RhPd9Pt2 [P4/mmm] / DFT-r2SCAN / logarithmic volume derivative of the magnetic moment 2.92 / bulk modulus (K) 198 GPa
CrPd2Pt9 [P4/mmm] / DFT-r2SCAN / logarithmic volume derivative of the magnetic moment 0.95 / bulk modulus (K) 245 GPa